Simulation summary

We ran r2SCAN+rVV10 on MgIn10SnTe12Se6 (P1) and found that its average volume per atom is 33.8 Å3/atom.